Computed values

low-cristobalite SiO2 (101) facet terminated by single silanols at 4.9/nm², C atom (in C8H23N4Ta; bonded to 2 H and N) of the adsorbed product of the step O-Ta(NMe2)4* + H → O-Ta(NMe2)3(NMeCH2)* + H2 (earlier: Ta(NMe2)5 binds at O-H and loses NMe2 as HNMe2), at a coverage of 0.61/nm²; r2SCAN ΔSCF on r2SCAN+rVV10 geometries (remark: not checked against measurements; the product may have lower forms); ΔEb C 1s relative to C bonded to 3 H and N in PDMAT vapor -0.81 eV; initial-state part of the C 1s shift (relative to C bonded to 3 H and N in gaseous Ta(NMe2)5) 0.87 eV; final-state (screening) part of the C 1s shift (relative to C bonded to 3 H and N in gaseous Ta(NMe2)5) -1.68 eV
clean monoclinic HfO2(-111) slab, C atom (bonded to 3 H and N; C-N 1.46 Å) of intact adsorbed Zr(NMe2)4, at a coverage of 0.76/nm²; HSE06 ΔSCF on r2SCAN+rVV10 geometries (remark: not checked against measurements); C 1s core-level binding-energy shift relative to C bonded to 3 H and N in gaseous Zr(NMe2)4, averaged over 8 such atoms -0.02 eV